Computed values

C$_{13}$H$_{20}$O$_4$ [C2] by r2SCAN+rVV10 shifted to the HSE06 gap → index of refraction at 589 nm along a principal axis tilted 20° from a 1.57, refractive index (589 nm, 34° from c) 1.58, refractive index along the b axis at 589 nm 1.58
RbFeScF6 [C2] by r2SCAN+U shifted to the HSE06 gap → refractive index at 589 nm nearly normal to the ab plane 1.43, refractive index along the b axis at 589 nm 1.45, index of refraction at 589 nm along a principal axis tilted 7° from a 1.45
Sr$_2$RhPuO$_6$ [P2$_1$/c] by r2SCAN shifted to the HSE06 gap → refractive index at 589 nm nearly parallel to a* 3.04, refractive index (589 nm, 6° from c) 3.10, refractive index along the b axis at 589 nm 3.16
Ba$_2$MgBr$_6$ [P2$_1$/c] by r2SCAN+rVV10 shifted to the HSE06 gap → index of refraction at 589 nm along a principal axis tilted 24° from a 1.89, refractive index (589 nm, 57° from c) 1.90, refractive index along the b axis at 589 nm 1.90
Cs$_2$RbNp$_3$O$_{12}$ [R-3m] by r2SCAN shifted to the HSE06 gap with spin–orbit coupling → RI at 589 nm (polarization ⊥ c) 2.27, n$_c$(589 nm) 2.00
CaAl$_2$B$_{28}$ [P1] by r2SCAN shifted to the HSE06 gap → 589 nm refractive index along an indicatrix axis inclined at 15° to b 3.14, refractive index (589 nm, 19° from c) 3.18, index of refraction at 589 nm along a principal axis tilted 30° from a 3.26
PSe [P2$_1$/c] by r2SCAN+rVV10 shifted to the HSE06 gap → refractive index (589 nm, 46° from c) 2.67, index of refraction at 589 nm along a principal axis tilted 20° from a 2.71, refractive index along the b axis at 589 nm 3.04
BaPdF6 [R-3] by r2SCAN shifted to the HSE06 gap → RI at 589 nm (polarization ⊥ c) 1.69, n$_c$(589 nm) 1.70
Rb$_2$SeI$_4$ [I4/mmm] by r2SCAN+rVV10 shifted to the HSE06 gap → RI at 589 nm (polarization ⊥ c) 2.70, n$_c$(589 nm) 1.75
C15H10ClFO3S [P-1] by r2SCAN+rVV10 shifted to the HSE06 gap → refractive index at 589 nm nearly parallel to a* 1.72, 589 nm refractive index along an indicatrix axis inclined at 20° to b 1.83, refractive index (589 nm, 8° from c) 2.04
Y$_2$Au$_5$F$_{21}$ [P2/c] by r2SCAN shifted to the HSE06 gap → refractive index at 589 nm normal to the bc plane 1.62, n$_c$(589 nm) 1.70, refractive index along the b axis at 589 nm 1.71
TlCrSn$_2$Cl$_8$ [P-1] by r2SCAN+U+rVV10 shifted to the HSE06 gap → index of refraction at 589 nm along a principal axis tilted 40° from a 2.09, refractive index (589 nm, 38° from c) 2.16, refractive index (589 nm, 52° from c) 2.22
EuSi$_2$O$_2$N$_2$ [P1] by r2SCAN shifted to the HSE06 gap → refractive index at 589 nm normal to the ac plane 1.87, index of refraction at 589 nm along a principal axis tilted 9° from a 1.92, refractive index at 589 nm nearly normal to the ab plane 2.02
AuAlS2 [P2/c] by r2SCAN shifted to the HSE06 gap → refractive index along the b axis at 589 nm 2.69, index of refraction at 589 nm along a principal axis tilted 3° from a 3.14, refractive index at 589 nm nearly normal to the ab plane 3.37
CaRhTeO$_6$ [P312] by r2SCAN shifted to the HSE06 gap → RI at 589 nm (polarization ⊥ c) 2.35, n$_c$(589 nm) 1.57
MgMnSe2 [R3m] by r2SCAN+rVV10 shifted to the HSE06 gap → RI at 589 nm (polarization ⊥ c) 2.35, n$_c$(589 nm) 2.31
CsBaAsS$_4$ [Pnma] by r2SCAN+rVV10 shifted to the HSE06 gap → index of refraction for a-polarized light (589 nm) 2.16, refractive index along the b axis at 589 nm 2.24, n$_c$(589 nm) 2.20
BiInS$_3$ [P2$_1$/m] by r2SCAN shifted to the HSE06 gap with spin–orbit coupling → refractive index at 589 nm nearly parallel to a* 3.49, refractive index (589 nm, 5° from c) 3.92, refractive index along the b axis at 589 nm 4.02
PbHfF$_6$ [Cmme] by r2SCAN shifted to the HSE06 gap → index of refraction for a-polarized light (589 nm) 1.69, refractive index along the b axis at 589 nm 1.70, n$_c$(589 nm) 1.69
scheelite-type BaWO4 [I41/a] by r2SCAN shifted to the HSE06 gap → RI at 589 nm (polarization ⊥ c) 1.91, n$_c$(589 nm) 1.89; vs lab value: refractive index 1.8426 (tetragonal, single crystal, at 589 nm, in the basal plane, 298 K), refractive index 1.8405 (tetragonal, single crystal, at 589 nm, along c, 298 K)
BiRuTe [P2$_1$/c] by r2SCAN shifted to the HSE06 gap → refractive index (589 nm, 44° from c) 4.49, refractive index along the b axis at 589 nm 4.92, index of refraction at 589 nm along a principal axis tilted 20° from a 5.85
BiInSe$_2$ [R3m] by r2SCAN shifted to the HSE06 gap with spin–orbit coupling → RI at 589 nm (polarization ⊥ c) 4.00, n$_c$(589 nm) 3.77
Ce$_2$AlVO$_6$ [P2$_1$/c] by r2SCAN+U shifted to the HSE06 gap → refractive index along the b axis at 589 nm 2.10, refractive index (589 nm, 60° from c) 2.16, index of refraction at 589 nm along a principal axis tilted 25° from a 2.17
CaSbO$_2$I [Cmcm] by r2SCAN shifted to the HSE06 gap → index of refraction for a-polarized light (589 nm) 2.31, refractive index along the b axis at 589 nm 2.20, n$_c$(589 nm) 2.30
Ag$_2$Nb$_4$O$_{11}$ [R3c] by r2SCAN shifted to the HSE06 gap → RI at 589 nm (polarization ⊥ c) 2.41, n$_c$(589 nm) 2.49
Tl$_2$PbSnF$_6$ [P1] by r2SCAN shifted to the HSE06 gap → index of refraction at 589 nm along a principal axis tilted 56° from a 1.89, refractive index (589 nm, 57° from c) 1.93, 589 nm refractive index along an indicatrix axis inclined at 31° to b 1.96
Na$_2$MgI$_2$Br$_2$ [Cmmm] by r2SCAN+rVV10 shifted to the HSE06 gap → index of refraction for a-polarized light (589 nm) 1.88, refractive index along the b axis at 589 nm 1.86, n$_c$(589 nm) 1.89
Rb$_2$Gd$_2$Te$_3$S [P3m1] by r2SCAN+rVV10 shifted to the HSE06 gap → RI at 589 nm (polarization ⊥ c) 2.89, n$_c$(589 nm) 2.57
RbEuO$_2$ [R-3m] by r2SCAN shifted to the HSE06 gap → RI at 589 nm (polarization ⊥ c) 1.92, n$_c$(589 nm) 1.78
Rb$_3$CeAc$_2$O$_6$ [C2/m] by r2SCAN+U shifted to the HSE06 gap → RI (λ = 589 nm, ⊥ ab plane) 1.82, index of refraction for a-polarized light (589 nm) 1.89, refractive index along the b axis at 589 nm 1.89
Ba$_2$CuSn$_2$F$_{14}$ [C2/c] by r2SCAN shifted to the HSE06 gap → refractive index along the b axis at 589 nm 1.45, index of refraction at 589 nm along a principal axis tilted 43° from a 1.46, refractive index (589 nm, 44° from c) 1.47
LaLiSe2 [R-3m] by r2SCAN+rVV10 shifted to the HSE06 gap → RI at 589 nm (polarization ⊥ c) 2.69, n$_c$(589 nm) 2.59